Calculated properties

crystal, symmetry, system, functional, remark, result, measured
rock-salt titanium(III) nitride, -, (001) in-plane biaxial strain of -4.5%, PBE, -, average DOS within approximately ±0.2 eV of the Fermi level 0.386 states/eV per atom; mean Fermi velocity ⟨v_F⟩ 7.473 10⁵ m/s; ΔE vs. the undeformed cell 94.27 meV atom⁻¹; avg. in-plane stress (+ = tension) -39.02 GPa, -
SnMoS₂Se₂, "R3m, No. 160", -, rev-vdW-DF2, -, average DOS within approximately ±0.2 eV of the Fermi level 0.277 states/eV per atom, -
Hf2ZrTi2N5, Imm2, -, LDA, -, average DOS within approximately ±0.2 eV of the Fermi level 0.389 states/eV per atom, -
GdB₆ (gadolinium hexaboride), "Pm3̄m, No. 221", -, PBE, doubtful, average DOS within approximately ±0.2 eV of the Fermi level 0.114 states/eV per atom; spin polarisation of the electronic states near the Fermi level 7.35 %, -
FePtNi6, P4/mmm, "-4.5% biaxial strain in the (001) plane, other dimensions held", WC, -, average DOS within approximately ±0.2 eV of the Fermi level 1.193 states/eV per atom; spin polarisation of the electronic states near the Fermi level -50.66 %; highest spin moment of any atom 2.649 μ_B, -
TaNbCr₄, "F4̄3m, No. 216", -, PBEsol, -, average DOS within approximately ±0.2 eV of the Fermi level 1.084 states/eV per atom, -
Ti₃NbSi₂Ge₂, "Pmmm, No. 47", at 8 GPa, PBEsol, -, average DOS within approximately ±0.2 eV of the Fermi level 0.593 states/eV per atom, -
MgAg₂In, "Fm3̄m, No. 225", [111] axis strained uniaxially by -3%, PBEsol, "doubtful: the k-mesh, or the interpolation on it, may be too coarse", average DOS within approximately ±0.2 eV of the Fermi level 0.203 states/eV per atom; mean Fermi velocity ⟨v_F⟩ 13.95 10⁵ m/s, -
1T-nickel ditelluride, "P3̄m1, No. 164", [0001] axis strained uniaxially by -1%, PBE, -, average DOS within approximately ±0.2 eV of the Fermi level 0.520 states/eV per atom; mean Fermi velocity ⟨v_F⟩ 6.059 10⁵ m/s, -
CoAl (cobalt monoaluminide), "R3̄m, No. 166", (0001) in-plane biaxial strain of +0.5%, r²SCAN+rVV10, -, average DOS within approximately ±0.2 eV of the Fermi level 0.621 states/eV per atom; mean Fermi velocity ⟨v_F⟩ 3.522 10⁵ m/s; spin polarisation of the electronic states near the Fermi level -48.99 %; highest spin moment of any atom 1.790 μ_B, -
ZnTlGe, "P6₃mc, No. 186", constrained to the LiTlGe lattice, r2SCAN, -, average DOS within approximately ±0.2 eV of the Fermi level 0.390 states/eV per atom, -
SrCaCr2Bi4, P4mm, -, LDA, not the ground state; doubtful, average DOS within approximately ±0.2 eV of the Fermi level 0.500 states/eV per atom, -
TaO2, -, sheet, PBE, -, average DOS within approximately ±0.2 eV of the Fermi level 0.692 states/eV per atom, -
PbHgAsBr, R3m, on the lattice of CdHgAsBr, WC, -, average DOS within approximately ±0.2 eV of the Fermi level 0.317 states/eV per atom; mean Fermi velocity ⟨v_F⟩ 3.113 10⁵ m/s, -
AuC₆, "P6/mmm, No. 191", -, r²SCAN+SOC, doubtful: it relaxed to a cell whose proportions differ from the given one's by over 8%, average DOS within approximately ±0.2 eV of the Fermi level 0.178 states/eV per atom, -
Pb2FeNbO6, P4/mmm, +4.5% shear strain between [001] and [100], PBEsol, -, average DOS within approximately ±0.2 eV of the Fermi level 0.319 states/eV per atom; spin polarisation of the electronic states near the Fermi level -48.73 %; highest spin moment of any atom 2.923 μ_B; ΔE vs. the undeformed cell 6.228 meV atom⁻¹; σ_shear 3.581 GPa, "unstrained PbFe0.5Nb0.5O3 (alloy, rhombohedral perovskite, R3): ordered moment 2.55 μB (polycrystal, for Fe, 4.2 K, neutron diffraction)"
Sn2Pb7Si, R3m, -, PBEsol, -, average DOS within approximately ±0.2 eV of the Fermi level 0.282 states/eV per atom, -
AgGaAl, "R3̄m, No. 166", -, RPBE, -, average DOS within approximately ±0.2 eV of the Fermi level 0.312 states/eV per atom, -
HfWO4, P4/mmm, +2% biaxial strain in the (110) plane, RPBE, -, average DOS within approximately ±0.2 eV of the Fermi level 0.900 states/eV per atom; ΔE vs. the undeformed cell 13.13 meV atom⁻¹; avg. in-plane stress (+ = tension) 10.30 GPa, -
Ta₂AsP, "Imm2, No. 44", -, PBE, -, average DOS within approximately ±0.2 eV of the Fermi level 0.139 states/eV per atom, -
VWSSe₃, "P3m1, No. 156", (0001) in-plane biaxial strain of +3%, PBE, -, average DOS within approximately ±0.2 eV of the Fermi level 0.173 states/eV per atom; spin polarisation of the electronic states near the Fermi level -52.43 %; highest spin moment of any atom 1.170 μ_B, -
BaNi₂As₂, "I4/mmm, No. 139", constrained to the BaMo₂As₂ lattice, PBE, -, average DOS within approximately ±0.2 eV of the Fermi level 0.929 states/eV per atom, -
AuBiTe₂, "P3m1, No. 156", -, PBE, -, average DOS within approximately ±0.2 eV of the Fermi level 0.271 states/eV per atom; mean Fermi velocity ⟨v_F⟩ 4.060 10⁵ m/s, -
TaWSe4, P-6m2, -, PBEsol, -, average DOS within approximately ±0.2 eV of the Fermi level 0.428 states/eV per atom, -
FeB-type titanium monosilicide, -, (001) in-plane biaxial strain of +2.25%, revPBE, -, average DOS within approximately ±0.2 eV of the Fermi level 0.319 states/eV per atom, -
Mn2PtNi5, Pmmm, +2% uniaxial strain along [100], PBE, -, average DOS within approximately ±0.2 eV of the Fermi level 1.049 states/eV per atom; spin polarisation of the electronic states near the Fermi level 11.85 %; highest spin moment of any atom 3.236 μ_B, -
Hf₃Zr₃N₄, "Cm, No. 8", [001] axis strained uniaxially by -2%, PBEsol, -, average DOS within approximately ±0.2 eV of the Fermi level 0.439 states/eV per atom; ΔE vs. the undeformed cell 5.098 meV atom⁻¹; stress along the uniaxial loading direction (positive for tension) -6.122 GPa, -
Pb₂GeSi₅, "Cm, No. 8", -, PBE, doubtful, average DOS within approximately ±0.2 eV of the Fermi level 0.117 states/eV per atom, -
NiAs-type chromium monoarsenide, -, -, rSCAN, -, average DOS within approximately ±0.2 eV of the Fermi level 0.493 states/eV per atom; mean Fermi velocity ⟨v_F⟩ 4.912 10⁵ m/s; spin polarisation of the electronic states near the Fermi level 41.60 %; highest spin moment of any atom 2.862 μ_B, "CrAs (MnP type): ordered moment 1.7 μB (for Cr, double-helix order)"
CsCrCl₃ (cesium trichlorochromate(II)), "P6₃/mmc, No. 194", constrained to the CsCuCl₃ lattice, PBE, -, average DOS within approximately ±0.2 eV of the Fermi level 0.500 states/eV per atom; spin polarisation of the electronic states near the Fermi level 100 %; highest spin moment of any atom 3.990 μ_B, "unstrained CsCrCl3 (phase not stated): ordered moment 3.2 μB (for Cr, neutron diffraction)"
Ti₃GaN₄, "Pm3̄m, No. 221", -, LDA, -, average DOS within approximately ±0.2 eV of the Fermi level 0.444 states/eV per atom, -
Na₅SbF₂, "P4/mmm, No. 123", at 12 GPa, r²SCAN+D3(BJ), -, average DOS within approximately ±0.2 eV of the Fermi level 0.246 states/eV per atom, -